crystal & space group & functional & width of the electrochemical stability window vs. Li [V] \\
\hline
rock-salt lithium chloride & Fm-3m & r2SCAN0 & 4.22 \\